Calculated properties

Calculations on CH3F adsorbed on Al-terminated D023-ZrAl3(110) with rev-vdW-DF2 yield a shortest F–Al bond length between adsorbate and surface of 2.24 Å, a maximum C-H bond length within the adsorbate of 1.10 Å and an adsorbate C–F bond length of 1.44 Å.